First-principles data

Task: estimate the PBEsol+DMFT result for Hf2NbAg (P4/mmm, No. 123).
Answer: calculated band gap 0.00 eV